| crystal | functional | remark | standard deviation over samples of the long-range migration barrier from the deepest site, charge +1 [eV] |
|---|---|---|---|
| interstitial H in amorphous In-Ga-Zn oxide (In:Ga:Zn = 2:1:2) | DFT (r2SCAN) | a learned potential made the glass; the activation energy is too high, to judge by measurements | 0.18 |
| H interstitial defect in amorphous InGaZnO<sub>4</sub>, cooling rate = 3 K/ps | HISS | a learned potential made the glass; the activation energy is too high, to judge by measurements | 0.22 |